Relaxed structures from a DFT study of Sn on P's site in Ga3AlP4 (P-43m)

They can include metastable forms and reference structures, such as a clean host or a free molecule. Learned potentials proposed many of the starting structures, and made any amorphous part.

A periodic cell (Al6Ga18P23Sn, charge +1, net moment 2 μB), relaxed in HSE06:
48
Lattice="-5.4595 -5.4595 5.4595 -5.4595 5.4595 5.4595 -5.4595 0 -10.9189" pbc="T T T"
P -6.9 1.358 -6.767
Ga -7.986 -2.629 -5.622
Al -10.924 -0.005 -5.451
Al -5.444 0.036 -5.468
Ga -8.229 2.725 -5.425
Sn -9.553 -4.029 -4.076
P -6.776 -1.332 -4.093
P -9.555 1.348 -4.098
Ga -2.74 -0.01 -2.758
Ga -10.877 2.726 -2.769
Ga -8.189 -0.003 -2.737
Ga -5.424 2.698 -2.724
Ga -11.114 -2.63 -2.589
P -9.55 -1.351 -1.351
P -4.087 -1.355 -1.366
P -12.207 1.351 -1.427
P -6.819 1.358 -1.376
P -9.561 4.084 -1.352
P -6.782 -4.061 -1.336
Ga -8.185 -2.713 0.007
Al -10.89 0.02 0.008
Al -5.46 0 -0.011
Ga -8.173 2.708 0.008
P -9.533 -4.092 1.345
P -12.223 -1.412 1.335
P -4.102 1.364 1.345
P -1.407 -1.397 1.39
P -6.822 -1.347 1.361
P -9.546 1.369 1.376
P -6.82 4.091 1.359
Ga -5.463 -2.713 2.714
Ga -8.188 0 2.733
Ga -2.754 0.024 2.718
Ga -10.888 2.744 2.724
Ga -5.471 2.704 2.71
Ga -13.427 -0.177 2.883
P -6.86 -4.061 4.061
P -9.558 -1.358 4.093
P -4.102 -1.356 4.084
P -6.823 1.357 4.1
P -4.087 4.075 4.069
Al -5.665 5.283 5.278
Ga -8.211 2.706 5.449
Ga -8.211 -2.715 5.463
Al -10.905 -0.008 5.475
P -6.878 -1.324 6.824
P -9.576 1.377 6.83
Ga -8.214 0.04 8.185

A periodic cell (Al6Ga18P23Sn, net moment 1 μB), relaxed in HSE06 with forces of up to 0.12 eV/Å left:
48
Lattice="-5.4595 -5.4595 5.4595 -5.4595 5.4595 5.4595 -5.4595 0 -10.9189" pbc="T T T"
P -6.859 1.37 -6.793
P -9.533 4.07 -6.841
Ga -8.084 -2.607 -5.595
Al -5.424 0.025 -5.475
Ga -8.194 2.712 -5.428
Sn -9.502 -4.039 -4.056
P -6.778 -1.317 -4.11
P -9.55 1.355 -4.095
Ga -5.462 -2.723 -2.738
Ga -11.074 -2.616 -2.651
Ga -8.183 -0.005 -2.736
Ga -2.728 -0.015 -2.748
Ga -10.883 2.712 -2.739
Ga -5.417 2.687 -2.729
P -4.097 -1.364 -1.366
P -12.241 1.373 -1.398
P -6.817 1.355 -1.366
P -9.561 -1.333 -1.347
P -9.543 4.031 -1.312
Ga -8.182 -2.722 -0.017
Al -10.921 0.016 0.021
Al -5.458 -0.001 -0.009
Ga -8.185 2.683 0.034
P -9.516 -4.098 1.347
P -4.093 1.376 1.329
P -12.219 -1.431 1.364
P -6.827 -1.354 1.354
P -9.558 1.351 1.395
P -6.815 4.082 1.364
Ga -5.457 -2.699 2.721
Ga -8.189 -0.008 2.736
Ga -2.732 0.048 2.7
Ga -5.455 2.71 2.712
Ga -13.552 -0.175 2.81
P -4.092 -1.299 4.041
P -6.841 -4.068 4.076
P -9.555 -1.363 4.092
P -12.266 1.359 4.101
P -6.823 1.365 4.092
Al -5.62 5.293 5.324
Ga -8.195 -2.702 5.462
Al -10.918 -0.006 5.465
Al -5.456 0.009 5.457
Ga -8.214 2.705 5.454
P -6.882 -1.292 6.819
P -9.59 1.373 6.828
P -6.861 4.053 6.847
Ga -8.214 0.054 8.194

A periodic cell (Al6Ga18P23Sn, charge -1), relaxed in HSE06 with forces of up to 0.12 eV/Å left:
48
Lattice="-5.4595 -5.4595 5.4595 -5.4595 5.4595 5.4595 -5.4595 0 -10.9189" pbc="T T T"
P -6.852 1.383 -6.807
Ga -8.111 -2.631 -5.535
Al -10.911 -0.002 -5.459
Al -5.44 0.028 -5.487
Ga -8.201 2.724 -5.444
Sn -9.572 -4.111 -4.114
P -6.774 -1.31 -4.103
P -9.551 1.362 -4.098
Ga -2.743 -0.007 -2.769
Ga -5.472 -2.721 -2.725
Ga -10.985 -2.629 -2.653
Ga -13.665 0.032 -2.709
Ga -8.189 -0.003 -2.734
Ga -10.896 2.727 -2.748
Ga -5.429 2.702 -2.739
P -4.093 -1.368 -1.371
P -12.246 1.386 -1.387
P -6.818 1.36 -1.368
P -9.559 -1.304 -1.314
P -9.541 4.049 -1.323
Ga -8.179 -2.712 -0.01
Al -10.931 0.029 0.036
Al -5.458 -0.008 -0.019
Ga -8.199 2.69 0.024
P -9.534 -4.093 1.334
P -4.088 1.36 1.312
P -12.245 -1.406 1.379
P -6.819 -1.351 1.365
P -9.562 1.36 1.405
P -6.822 4.07 1.358
Ga -5.456 -2.713 2.735
Ga -8.19 -0.006 2.742
Ga -2.717 0.034 2.687
Ga -5.448 2.689 2.696
Ga -13.569 -0.079 2.815
P -6.861 -4.1 4.042
P -4.079 -1.306 4.046
P -4.103 4.044 4.048
P -9.55 -1.37 4.099
P -12.241 1.363 4.141
P -6.821 1.357 4.095
Al -5.561 5.35 5.345
Ga -8.169 -2.721 5.454
Al -10.908 -0.011 5.482
Ga -8.218 2.696 5.463
P -6.861 -1.31 6.831
P -9.578 1.359 6.842
P -6.861 4.048 6.808

A periodic cell (Al6Ga18P23Sn, charge +3), relaxed in HSE06 with forces of up to 0.11 eV/Å left:
48
Lattice="-5.4595 -5.4595 5.4595 -5.4595 5.4595 5.4595 -5.4595 0 -10.9189" pbc="T T T"
P -6.89 -1.39 -9.485
P -6.935 1.341 -6.715
Ga -7.89 -2.619 -5.7
Al -5.438 0.054 -5.424
Ga -8.26 2.726 -5.394
Sn -9.778 -3.803 -4.323
P -6.79 -1.346 -4.09
P -9.562 1.331 -4.1
Ga -2.75 -0.017 -2.752
Ga -10.851 2.725 -2.793
Ga -8.187 0.006 -2.742
Ga -5.444 2.719 -2.713
Ga -11.221 -2.61 -2.505
P -12.17 1.332 -1.47
P -6.799 -4.024 -1.365
P -14.981 -1.358 -1.384
P -9.538 -1.384 -1.388
P -4.09 -1.343 -1.352
P -6.834 1.373 -1.378
P -9.596 4.128 -1.372
Ga -8.189 -2.707 0.018
Al -10.861 0.025 -0.014
Al -5.478 0.013 -0.013
Ga -8.171 2.729 0.006
P -12.243 -1.373 1.301
P -4.111 1.369 1.347
P -9.529 -4.059 1.375
P -6.835 -1.335 1.356
P -9.537 1.379 1.361
P -6.815 4.114 1.365
Ga -5.462 -2.683 2.693
Ga -8.19 0.012 2.73
Ga -2.777 0.049 2.737
Ga -5.487 2.701 2.699
Ga -10.863 2.755 2.707
Ga -13.334 -0.261 2.988
P -6.814 -4.004 4.124
P -4.115 -1.367 4.109
P -9.57 -1.341 4.085
P -6.83 1.375 4.1
Al -5.859 5.071 5.113
Ga -8.232 2.7 5.444
Ga -8.251 -2.687 5.479
Al -10.915 0.007 5.46
Al -5.482 0.013 5.465
P -6.886 -1.319 6.823
P -9.599 1.392 6.823
Ga -8.227 0.075 8.163

A periodic cell (Al6Ga18P23Sn, charge +2, net moment 1 μB), relaxed in HSE06 with forces of up to 0.10 eV/Å left:
48
Lattice="-5.4595 -5.4595 5.4595 -5.4595 5.4595 5.4595 -5.4595 0 -10.9189" pbc="T T T"
P -9.565 -1.377 -6.807
P -6.923 1.355 -6.754
Ga -7.922 -2.621 -5.624
Al -5.446 0.074 -5.449
Ga -8.266 2.723 -5.433
Sn -9.702 -3.895 -4.232
P -6.768 -1.307 -4.092
P -9.569 1.341 -4.107
Ga -5.418 -2.69 -2.751
Ga -10.892 2.722 -2.802
Ga -8.198 0.01 -2.744
Ga -2.741 -0.007 -2.745
Ga -5.437 2.714 -2.722
Ga -11.15 -2.601 -2.529
P -12.205 1.349 -1.452
P -6.812 -4.023 -1.367
P -9.551 -1.337 -1.352
P -4.096 -1.342 -1.361
P -6.836 1.375 -1.385
P -9.609 4.124 -1.386
Ga -8.2 -2.692 0.018
Al -5.477 0.012 -0.017
Al -10.884 0.051 -0.005
Ga -8.179 2.728 -0.003
P -12.247 -1.384 1.295
P -4.112 1.366 1.337
P -9.526 -4.07 1.362
P -1.449 -1.408 1.397
P -6.828 -1.339 1.36
P -9.549 1.391 1.369
P -6.831 4.107 1.35
Ga -5.473 -2.702 2.715
Ga -8.191 0.013 2.724
Ga -2.775 0.028 2.721
Ga -5.488 2.701 2.691
Ga -13.34 -0.266 2.976
P -4.094 4.071 4.045
P -6.844 -4.047 4.091
P -9.567 -1.343 4.083
P -6.832 1.365 4.094
Al -5.707 5.203 5.255
Ga -8.234 2.699 5.437
Ga -8.23 -2.704 5.464
Al -10.921 0 5.461
Al -5.48 -0.001 5.461
P -6.882 -1.324 6.825
P -9.604 1.388 6.818
Ga -8.238 0.053 8.168

A periodic cell (Al6Ga18P23Sn, charge +2, net moment 3 μB), relaxed in DD-RSH-CAM:
48
Lattice="-5.4595 -5.4595 5.4595 -5.4595 5.4595 5.4595 -5.4595 0 -10.9189" pbc="T T T"
P -6.856 1.338 -6.8
Ga -7.972 -2.505 -5.676
Al -5.429 0.032 -5.459
Ga -8.214 2.719 -5.435
Sn -9.557 -4.101 -4.101
P -6.777 -1.325 -4.073
P -9.555 1.347 -4.102
Ga -2.75 -0.02 -2.76
Ga -10.887 2.719 -2.761
Ga -8.18 0.026 -2.733
Ga -5.425 2.705 -2.713
Ga -11.131 -2.503 -2.518
P -4.095 -1.356 -1.363
P -12.243 1.342 -1.391
P -6.812 1.362 -1.367
P -6.777 -4.069 -1.325
P -9.518 -1.323 -1.325
P -9.577 4.059 -1.326
Ga -8.176 -2.728 0.024
Al -10.898 0.032 0.032
Al -5.466 -0.01 -0.015
Ga -8.163 2.698 0.024
P -12.235 -1.402 1.335
P -4.112 1.361 1.332
P -9.542 -4.09 1.353
P -6.818 -1.351 1.358
P -9.539 1.361 1.383
P -6.818 4.097 1.359
Ga -5.467 -2.729 2.7
Ga -8.18 -0.01 2.737
Ga -2.749 0.031 2.688
Ga -10.882 2.727 2.729
Ga -5.48 2.698 2.698
Ga -13.426 -0.211 2.943
P -6.859 -4.07 4.054
P -9.555 -1.356 4.095
P -4.131 -1.328 4.06
P -6.823 1.361 4.097
P -4.075 4.057 4.058
Al -5.69 5.238 5.231
Ga -8.217 2.702 5.437
Ga -8.219 -2.732 5.452
Al -10.899 -0.02 5.478
Al -5.465 0.022 5.457
P -6.862 -1.326 6.792
P -9.572 1.367 6.82
P -6.863 4.055 6.846
Ga -8.221 0.034 8.182

A periodic cell (Al6Ga18P23Sn, charge +1, net moment 2 μB), relaxed in DD-RSH-CAM with forces of up to 0.11 eV/Å left:
48
Lattice="-5.4595 -5.4595 5.4595 -5.4595 5.4595 5.4595 -5.4595 0 -10.9189" pbc="T T T"
P -6.901 1.352 -6.762
Ga -7.979 -2.629 -5.623
Al -10.924 -0.005 -5.452
Al -5.442 0.039 -5.467
Ga -8.23 2.725 -5.424
Sn -9.558 -4.039 -4.083
P -6.769 -1.327 -4.095
P -9.558 1.343 -4.101
Ga -2.74 -0.011 -2.758
Ga -10.875 2.727 -2.77
Ga -8.188 -0.004 -2.737
Ga -5.425 2.698 -2.724
Ga -11.119 -2.629 -2.585
P -4.088 -1.352 -1.362
P -12.2 1.346 -1.426
P -6.818 1.356 -1.373
P -9.564 4.089 -1.35
P -6.776 -4.062 -1.33
P -9.552 -1.348 -1.349
Ga -8.184 -2.712 0.006
Al -10.888 0.021 0.009
Al -5.461 0 -0.012
Ga -8.175 2.709 0.007
P -9.534 -4.093 1.343
P -12.218 -1.409 1.33
P -4.105 1.361 1.34
P -1.408 -1.396 1.389
P -6.82 -1.342 1.358
P -9.548 1.367 1.375
P -6.817 4.093 1.357
Ga -5.464 -2.711 2.714
Ga -8.187 0.001 2.734
Ga -2.756 0.023 2.719
Ga -10.888 2.745 2.725
Ga -5.47 2.703 2.709
Ga -13.422 -0.175 2.884
P -6.859 -4.062 4.062
P -9.562 -1.355 4.095
P -4.105 -1.355 4.09
P -6.819 1.355 4.103
P -4.089 4.078 4.071
Al -5.672 5.279 5.275
Ga -8.212 2.704 5.449
Ga -8.212 -2.714 5.463
Al -10.905 -0.009 5.476
P -6.877 -1.32 6.819
P -9.58 1.374 6.828
Ga -8.215 0.041 8.185

A periodic cell (Al6Ga18P23Sn, net moment 1 μB), relaxed in DD-RSH-CAM with forces of up to 0.15 eV/Å left:
48
Lattice="-5.4595 -5.4595 5.4595 -5.4595 5.4595 5.4595 -5.4595 0 -10.9189" pbc="T T T"
P -6.856 1.367 -6.789
P -9.534 4.071 -6.839
Ga -8.079 -2.6 -5.596
Al -5.422 0.028 -5.475
Ga -8.194 2.712 -5.427
Sn -9.507 -4.045 -4.063
P -6.772 -1.31 -4.111
P -9.553 1.351 -4.099
Ga -5.463 -2.721 -2.736
Ga -8.183 -0.005 -2.736
Ga -2.727 -0.016 -2.748
Ga -10.882 2.712 -2.74
Ga -5.415 2.684 -2.728
Ga -11.079 -2.61 -2.649
P -4.098 -1.362 -1.364
P -12.237 1.37 -1.395
P -6.816 1.353 -1.363
P -9.563 -1.329 -1.343
P -9.548 4.032 -1.306
Ga -8.181 -2.72 -0.019
Al -10.92 0.018 0.022
Al -5.459 -0.002 -0.01
Ga -8.184 2.682 0.037
P -9.515 -4.1 1.344
P -4.095 1.374 1.322
P -12.212 -1.431 1.359
P -6.825 -1.35 1.351
P -9.562 1.349 1.396
P -6.812 4.084 1.362
Ga -5.458 -2.698 2.722
Ga -8.188 -0.008 2.737
Ga -2.732 0.05 2.698
Ga -5.454 2.709 2.711
Ga -13.547 -0.183 2.813
P -4.095 -1.294 4.041
P -6.838 -4.072 4.079
P -9.559 -1.36 4.094
P -12.264 1.356 4.103
P -6.82 1.364 4.095
Al -5.624 5.285 5.324
Ga -8.194 -2.701 5.461
Al -10.919 -0.007 5.464
Al -5.457 0.01 5.455
Ga -8.217 2.701 5.454
P -6.882 -1.285 6.815
P -9.597 1.369 6.826
P -6.863 4.051 6.846
Ga -8.216 0.057 8.196

A periodic cell (Al6Ga18P23Sn, charge -1), relaxed in DD-RSH-CAM:
48
Lattice="-5.4595 -5.4595 5.4595 -5.4595 5.4595 5.4595 -5.4595 0 -10.9189" pbc="T T T"
P -6.851 1.38 -6.804
Ga -8.107 -2.624 -5.539
Al -10.912 -0.001 -5.46
Al -5.439 0.03 -5.488
Ga -8.201 2.725 -5.443
Sn -9.572 -4.112 -4.115
P -6.769 -1.304 -4.105
P -9.554 1.358 -4.101
Ga -2.745 -0.008 -2.772
Ga -5.473 -2.72 -2.724
Ga -13.666 0.034 -2.706
Ga -8.19 -0.003 -2.734
Ga -10.895 2.728 -2.749
Ga -5.428 2.7 -2.739
Ga -10.987 -2.622 -2.648
P -4.094 -1.366 -1.369
P -12.241 1.383 -1.384
P -6.816 1.357 -1.366
P -9.561 -1.298 -1.308
P -9.545 4.049 -1.318
Ga -8.178 -2.71 -0.011
Al -10.931 0.031 0.039
Al -5.458 -0.009 -0.021
Ga -8.199 2.687 0.025
P -9.536 -4.094 1.329
P -4.09 1.356 1.305
P -12.241 -1.404 1.376
P -6.816 -1.347 1.363
P -9.564 1.358 1.406
P -6.82 4.071 1.356
Ga -5.457 -2.712 2.737
Ga -8.19 -0.008 2.743
Ga -2.716 0.036 2.684
Ga -5.447 2.685 2.693
Ga -13.563 -0.083 2.822
P -6.861 -4.103 4.041
P -4.082 -1.299 4.046
P -4.104 4.042 4.047
P -9.553 -1.368 4.103
P -12.236 1.36 4.147
P -6.819 1.355 4.097
Al -5.568 5.343 5.337
Ga -8.167 -2.72 5.454
Al -10.908 -0.013 5.485
Ga -8.221 2.692 5.463
P -6.86 -1.304 6.829
P -9.583 1.356 6.842
P -6.862 4.047 6.805

A periodic cell (Al6Ga18P23Sn, charge +3), relaxed in DD-RSH-CAM with forces of up to 0.10 eV/Å left:
48
Lattice="-5.4595 -5.4595 5.4595 -5.4595 5.4595 5.4595 -5.4595 0 -10.9189" pbc="T T T"
P -6.89 -1.389 -9.483
P -6.935 1.333 -6.708
Ga -7.882 -2.625 -5.698
Al -5.436 0.057 -5.421
Ga -8.262 2.725 -5.392
Sn -9.786 -3.828 -4.333
P -6.784 -1.341 -4.09
P -9.564 1.324 -4.101
Ga -2.749 -0.014 -2.751
Ga -10.848 2.724 -2.794
Ga -8.185 0.004 -2.74
Ga -5.449 2.723 -2.716
Ga -11.222 -2.615 -2.502
P -12.162 1.323 -1.472
P -6.794 -4.021 -1.36
P -14.981 -1.354 -1.381
P -9.54 -1.382 -1.385
P -6.833 1.373 -1.375
P -9.602 4.139 -1.374
P -4.089 -1.338 -1.348
Ga -8.188 -2.705 0.018
Al -10.857 0.026 -0.014
Al -5.48 0.015 -0.015
Ga -8.174 2.736 0.002
P -12.243 -1.365 1.293
P -4.113 1.362 1.344
P -9.53 -4.058 1.374
P -6.833 -1.33 1.353
P -9.537 1.379 1.358
P -6.812 4.119 1.363
Ga -5.463 -2.682 2.692
Ga -8.19 0.014 2.731
Ga -2.782 0.045 2.742
Ga -5.485 2.701 2.698
Ga -10.86 2.757 2.709
Ga -13.339 -0.249 2.979
P -6.81 -4.006 4.129
P -4.119 -1.372 4.12
P -9.574 -1.337 4.085
P -6.825 1.374 4.103
Al -5.863 5.066 5.113
Ga -8.232 2.698 5.445
Ga -8.254 -2.687 5.478
Al -10.916 0.007 5.458
Al -5.482 0.012 5.466
P -6.881 -1.32 6.819
P -9.604 1.388 6.82
Ga -8.225 0.074 8.16

A periodic cell (Al6Ga18P23Sn, charge +2, net moment 1 μB), relaxed in DD-RSH-CAM:
48
Lattice="-5.4595 -5.4595 5.4595 -5.4595 5.4595 5.4595 -5.4595 0 -10.9189" pbc="T T T"
P -9.569 -1.38 -6.798
P -6.924 1.349 -6.749
Ga -7.913 -2.623 -5.622
Al -5.445 0.077 -5.447
Ga -8.268 2.722 -5.432
Sn -9.703 -3.913 -4.234
P -6.762 -1.3 -4.092
P -9.571 1.335 -4.109
Ga -10.89 2.722 -2.804
Ga -5.417 -2.688 -2.75
Ga -8.197 0.01 -2.743
Ga -2.741 -0.006 -2.745
Ga -5.44 2.717 -2.725
Ga -11.152 -2.602 -2.524
P -12.198 1.343 -1.453
P -6.805 -4.022 -1.36
P -4.097 -1.338 -1.357
P -6.835 1.375 -1.383
P -9.615 4.133 -1.388
P -9.552 -1.334 -1.348
Ga -8.199 -2.69 0.019
Al -5.479 0.013 -0.019
Al -10.881 0.053 -0.005
Ga -8.183 2.733 -0.008
P -12.246 -1.378 1.288
P -4.114 1.361 1.333
P -6.829 4.11 1.347
P -9.527 -4.07 1.361
P -1.451 -1.409 1.397
P -6.825 -1.334 1.357
P -9.55 1.391 1.366
Ga -5.473 -2.702 2.715
Ga -8.191 0.014 2.725
Ga -2.778 0.025 2.724
Ga -5.488 2.7 2.689
Ga -13.34 -0.258 2.971
P -4.096 4.073 4.046
P -6.841 -4.049 4.094
P -9.571 -1.34 4.084
P -6.828 1.363 4.097
Al -5.712 5.197 5.254
Ga -8.236 2.696 5.437
Ga -8.231 -2.704 5.463
Al -10.921 0.001 5.46
Al -5.48 -0.001 5.461
P -6.878 -1.324 6.821
P -9.608 1.385 6.816
Ga -8.238 0.053 8.166
